compound, space group, system, theory, remark, result
Co1 Ge3 La1, I4mm, "point defect Ga(Ge) (5-fold site), 1/15 substitution", r2SCAN+rVV10+SOC, -, density of states within about 0.4 eV of the Fermi level 0.367 states/eV per atom
Al6 Co5 Ni1, P2/m, "point defect In(Al) (site 3 of 3), 1/18 substitution", optB86b-vdW, -, density of states within about 0.4 eV of the Fermi level 0.557 states/eV per atom
Sr1 Zn3, Pmmn, "point defect Mg(Zn) (site 1 of 2), dopant: Mg, 16.7%", HSE03, -, density of states within about 0.4 eV of the Fermi level 0.469 states/eV per atom
Ag1 F4 Pt1, Fmmm, "point defect Ir(Pt), 1/4 substitution", DFT (r2SCAN), -, density of states within about 0.4 eV of the Fermi level 0.651 states/eV per atom; spin polarisation near the Fermi level -48.62 %; net spin moment of the cell 4.992 μB; largest spin moment on one atom 1.776 μB
Al3 Pt1, Pnma, -, HSE12s, doubtful, density of states within about 0.4 eV of the Fermi level 0.205 states/eV per atom
C4 Mo1 Ti1 Zr2, C2/m, "neutral point defect V(Ti), cell size N_atoms = 32", HISS, -, density of states within about 0.4 eV of the Fermi level 0.165 states/eV per atom
Bi3 In4, R-3, "neutral point defect Bi(In) (site 1 of 3), cell size N_atoms = 28", DFT (PBEsol), -, density of states within about 0.4 eV of the Fermi level 0.499 states/eV per atom
Nb1 Sn1 Y1, P4/nmm, "neutral point defect Y(i), cell size N_atoms = 24", r2SCAN+D3(BJ)-ATM, -, density of states within about 0.4 eV of the Fermi level 0.633 states/eV per atom